DFT results

With r²SCAN+rVV10, we obtain for Au_Sn in ZrSn2F8 (C2/m) (sublattice concentration 1/6) (remark: doubtful: it includes the strain energy of another functional's geometry) a substitution energy of 4.94 eV.
Calculations on Bi4Sc5Te (I4/mmm) with PBEsol yield an atomic volume of 25.9 Å³ per atom.